First-principles data

With DD-PBE0 on HSE06 geometries, we obtain for Ca on Ga's site next to In on Ga's site in β-Ga2O3 (C2/m) (charge 0, spin 1/2, on the Ga site with 6 O at a mean 2.00 Å and the Ga site with 6 O at a mean 2.00 Å, about C1 symmetry, nucleus: In with 6 O at 2.08 to 2.21 Å, part of the defect, 5.03 Å from the atom with the most spin) a ¹¹⁵In nuclear quadrupole coupling constant of 138 MHz and a spin density integrated over the atom's Voronoi cell of 0.000 electrons.
Calculations on a Zn atom (bonded to 4 O at 1.90 to 1.98 Å) in In-Ga-Zn oxide (amorphous, 2:1:3 metal atomic ratio) (defect-free, quenched sample 7) with DFT-r2SCAN (remark: such values missed their lab check; a learned potential made the glass) yield a ⁶⁷Zn C_Q of 11.7 MHz and an EFG asymmetry parameter η of 0.66.
With HSE06 ΔSCF on r²SCAN+rVV10 geometries, we obtain for a surface O atom (bonded to 2 H and 2 La; donating an H bond to O; 0.1 Å above the adsorbate-free surface's top heavy atom) beside reacted SiMe3Cl (split into C3H9Si (on O) and Cl (on La)) on hydroxylated hexagonal La2O3(0001), with 10.0 OH per nm² (coverage 0.83 per nm²) (remark: its lab check passed, but had no case like this; one of several forms of this termination; the surface is metastable, as it has a lower form; the substrate's O line converged slowly; other products may be lower; a little less sure, as it converged slowly) a XPS chemical shift of O 1s from the substrate component of 4.82 eV.
Calculations on an O atom (of a hydroxyl; neighbours In at 2.09 Å (which has 5 O), In at 2.18 Å (5 O); H at 0.968 Å; 0.97 Å from the defect) at interstitial H (charge +1; as a hydroxyl; nearest metals In at 2.5 Å, In at 2.6 Å, Ga at 2.9 Å, In at 3.2 Å and In at 3.5 Å) in amorphous InGaZnO4 of low density (5.53 g/cm³) with HSE06 ΔSCF on r²SCAN geometries (remark: a learned potential made the glass; without the cell's charged background, about 0.2 eV higher per unit of positive charge) yield an O 1s chemical shift in binding energy, referenced to the average of all O sites in the defect-free film of 1.71 eV.
Calculations on a C atom (in C9H17N2Zr; bonded to 3 H and N; one of 4 alike) of the adsorbed product of the step ZrCp(NMe2)3 → Zr(C5H5)(NMe2)2* + NMe2* on bare (10-10) facet of hexagonal wurtzite ZnO (coverage 0.75 per nm²) with r²SCAN ΔSCF on r²SCAN+rVV10 geometries (remark: its lab check passed, but had no case like this; the product may have lower forms) yield a C 1s binding energy (referenced to the vacuum level of the adsorbate-free surface, calibrated to one measured line) of 290.71 eV.
With PBEsol ΔSCF on r²SCAN+rVV10 geometries, we obtain for an N atom (in C4H12HfN2; bonded to 2 C and Hf, and to Hf of the surface) of the adsorbed product of the step Hf(NMe2)3* → Hf(NMe2)2* + NMe2* (earlier: Hf(NMe2)4 dissociates at its bond to NMe2) on bare m-HfO2(-111) surface (coverage 0.76 per nm²) (remark: not checked against measurements; the product may have lower forms) a N 1s XPS chemical shift vs. N bonded to 2 C and one Hf in gaseous tetrakis(dimethylamido)hafnium of 0.28 eV.
With harmonic transition-state theory on rev-vdW-DF2, we obtain for the dissociation of adsorbed HCOOH to adsorbed HCO and OH on the Ru(0001) surface with CH3 preadsorbed at a coverage of 5.9 nm⁻² (1.02 nm² cell) (remark: this method missed its lab check on clean surfaces' barriers; an adsorbed state may be short-lived) a log10 of the reverse reaction rate per site in s⁻¹ at unit coverages and 300 °C of 6.2.
Calculations on Cl-doped 2H-WSe2 (P63/mmc) with 1.56% of Se sites substituted (5.0×10²⁰ cm⁻³) (bulk layered crystal, periodic array of neutral dopants, at the undoped r2SCAN+rVV10 lattice, no spin-orbit coupling) with r²SCAN on r²SCAN+rVV10 geometries (remark: the same calculation in HSE06 missed its lab check) yield an optical effective mass of electrons m*_opt of 0.600 m₀ and a ħω_p of 1.08 eV.
With rev-vdW-DF2, we obtain for the band of the Si-O stretch of O bonded to Hf and Si (mixed with the Si-O stretch of OH bonded to Si; antisymmetric Hf-O stretch of O bonded to Hf and Si; the lower in wavenumber of 2 such; one mode per cell) at the reacting site after the step O-H* + O-HfCl3* → (O)2HfCl2* + HCl (earlier: HfCl4 binds at O-H and loses Cl as HCl) on amorphous SiO2 with 4.1 OH per nm² (1.5 nm² cell) (remark: one small patch, and a learned potential made the glass; the product may have lower forms) a d_avg of the bonds involved in the stretching mode of 1.628 angstrom.
With r²SCAN+rVV10, we obtain for a short-circuited Ru(0001)/ZrO2(111)/Ru(0001) capacitor with a polar Pca2_1 film (6 cation planes thick, hcp Ru strained to fit the film, abrupt single-domain model, polarization counted from cubic fluorite, with 1/2 N added for each outermost cation at its top interface, polarized toward the top interface) (remark: not checked against measurements; includes any change in the interface's reconstruction) an uncorrected E_form relative to the stoichiometric interface, with the nitrogen chemical potential set by N2 at 0 K of -1.17 eV per N added.
With DD-PBE0 on HSE06 geometries, we obtain for the Ga(Ge)–N(Ge) pair in Ge (at the measured lattice, charge -1, spin 1/2, about C3v symmetry, nucleus: Ga with 1 N at 2.14 Å and 3 Ge at 2.48 Å, part of the defect, 3.4 Å from the atom with the most spin) (remark: the cell is far too small for this state; sensitive to the k-mesh; rough, as it's sensitive to the k-mesh; the isotropic part lacks core polarization) a Fermi contact term for ⁶⁹Ga of -12.0 MHz and a Ga-69 dipolar hyperfine constant A_dip (A∥ = A_iso + 2A_dip) of 4.88 MHz.
With DFT-r2SCAN, we obtain for the C(i)–C(i) pair in cubic diamond (C) (charge 0, C1 symmetry, local vibrational mode: the 2nd highest of 5 found about its light atoms) (remark: the defect has a further local mode, which wasn't calculated) a ¹²C→¹³C isotope shift of the harmonic frequency with both defect C atoms substituted of -35.6 cm⁻¹.
With rev-vdW-DF2, we obtain for an ordered monolayer of the phosphonic acid C11H25O4P (R-PO(OH)2 → RPO3H* + ½ H2, R = 11-hydroxyundecyl) on bare TiN(100) (3.74 molecules per nm², 1 per cell) (remark: this kind of calculation missed its lab check) a coating thickness t (highest atom of the surface before coating to highest atom of the monolayer, H ignored) of 12.6 angstrom.
With harmonic transition-state theory on rev-vdW-DF2, we obtain for the reaction Al(CH3CH(CH2)CH3)3* → Al(CH3CH(CH2)CH3)2* + CH3CH(CH2)CH3* on Al-terminated RuAl(100) precovered with 1.9 CH3CH(CH2)CH3 per nm² (1.61 nm² cell) (remark: this method missed its lab check on clean surfaces' barriers; any barrier to entering the layer is left out; may be too fast, as any rise to the separated fragments isn't counted) a log10(reaction probability per collision from the gas) at 300 °C, site blocking by the layer ignored of -0.3.
With RPBE, we obtain for a single Pt atom adsorbed at a close-packed step of Ir(100) an E_step − E_terrace (adatom at the lower step edge) of -0.161 eV.
With r²SCAN+rVV10//rev-vdW-DF2, we obtain for the reaction Si2H6* → 2 SiH3* on Si-terminated MnP-type RhSi(011) (axes b < a < c) precovered with 8.8 Cl per nm² (1.58 nm² cell) (remark: not checked against measurements; an adsorbed state may be short-lived) a reaction energy for separately adsorbed reactants and products of -1.82 eV.
With r²SCAN ΔSCF, we obtain for an O atom (bonded to 3 Hf at 1.95 to 2.21 Å; 3.3 Å from the defect's centre; 4.3 Å into the amorphous HfO2 from the electrode's outer plane) at Cl on O's site (2.4 Å into the amorphous HfO2 from the electrode's outer plane) in a stack of amorphous layers of HfO2 and SiO2 between TiN(001) contacts with 1.7 × 10¹⁴ cm⁻² of additional oxygen (remark: atoms' shifts narrowly missed their lab check; one small model of the interface; the stack has a lower, rebuilt form; includes a wider rearrangement of the stack; the shift's zero is unsure by a few tenths of an eV) an O 1s binding energy shift with respect to the average in defect-free amorphous HfO2 at 3–5.5 Å from the metal of 0.75 eV.
Calculations on non-polar orthorhombic (Pbcn) HfO2 with Ca on 3.12% of the cation sites, compensating vacancies on 1.56% of the O sites and uncompensated vacancies on 3.12% of the O sites (stress-free, one quasi-random Hf31CaO61 cell) with HSE06 on r²SCAN+rVV10 geometries (remark: not checked against measurements) yield a ΔE vs. Pca2_1 of 43.2 meV per formula unit.
With DFT-HSE06, we obtain for the Al(Ga)–F(N) pair in GaN (charge +1, spin 1/2, about Cs symmetry, nucleus: Ga with 3 N at 1.94 Å, with the most spin) (remark: this charge is never the stable one; the isotropic part lacks core polarization) a ⁶⁹Ga A-tensor eigenvalue of least magnitude of 1419 MHz, an intermediate-magnitude principal value of the ⁶⁹Ga hyperfine tensor of 1420 MHz and a largest-magnitude principal value of the ⁶⁹Ga hyperfine tensor of 1658 MHz.
Calculations on As on Si's site next to Pt on Si's site in diamond cubic Si (Fd-3m) (net spin 0 μB at charge +1 and 1 μB at charge 0) with HISS (remark: such values missed their lab check) yield a Franck–Condon energy EFC in final charge state +1, from the ground-state geometry of initial charge state 0 of 0.15 eV, a S (q = +1, from the q = 0 geometry) of 6.8, an effective phonon energy at charge +1, +1/0 configuration coordinate of 21 meV, a Franck–Condon energy EFC in final charge state 0, from the ground-state geometry of initial charge state +1 of 0.14 eV, a S (q = 0, from the q = +1 geometry) of 6.6 and an effective phonon energy at charge 0, +1/0 configuration coordinate of 21 meV.
With DFT-r2SCAN, we obtain for Cl substituting for Mo at the coincidence interface of tetragonal MoSi2(110) with O-terminated α-quartz SiO2(0001) (one solute atom per 1.59 nm², matched at 9:7 surface cells, rotated by 19°, SiO2 strained by 4.4% and 4%) (remark: this method missed its lab check; an idealized interface, with no sites tried inside the SiO2; the partner has distorted; a lower, rearranged form isn't counted; the conductor would break within itself first; the fracture surfaces are metastable; the bare oxygen-rich face may have a lower form) a Rice-Wang strengthening energy per solute atom (positive = strengthening, negative = embrittling), solute remaining on the MoSi2 surface of -1.18 eV and a change in ideal work of separation per unit area on solute segregation, solute remaining on the MoSi2 surface of -0.12 J m⁻².
With DFT-r2SCAN, we obtain for the Ca(Al)–F(O) pair in alpha-Al2O3 (charge -2, atom: Al with 1 F at 1.79 Å and 5 O at 1.89 to 2.02 Å, 1.8 Å from the defect) a QTAIM atomic charge of Al in the ground state of 2.44 e and a Bader charge difference Δq of Al (defective minus pristine crystal) of -0.07 e.
Calculations on the Ir(Si) defect in NiSi2 (No. 225) (rich limits set by the pure elements or spontaneous vacancies, ignoring other compounds) with PBEsol on r²SCAN geometries (remark: not checked against measurements; may not be converged with the cell's size) yield a heat of solution of bulk iridium at the Ni-rich limit of -1.20 eV and a heat of solution of bulk iridium at the Si-rich limit of -0.52 eV.
With DD-r²SCAN, we obtain for the Va(Si)–O(i) pair in 4H-SiC (No. 186) (on the hexagonal site of Si, net spin 0 μB at charge 0 and 1 μB at charge -1) (remark: the same atoms are lower as another defect; the spin is unsure; may be a broken-symmetry spin state; such values missed their lab check) a Franck–Condon energy EFC in final charge state 0, from the ground-state geometry of initial charge state -1 of 0.59 eV, a S (q = 0, from the q = -1 geometry) of 12, an effective phonon energy at charge 0, 0/-1 configuration coordinate of 44 meV, a Franck–Condon energy EFC in final charge state -1, from the ground-state geometry of initial charge state 0 of 0.41 eV, a S (q = -1, from the q = 0 geometry) of 8.8 and an effective phonon energy at charge -1, 0/-1 configuration coordinate of 39 meV.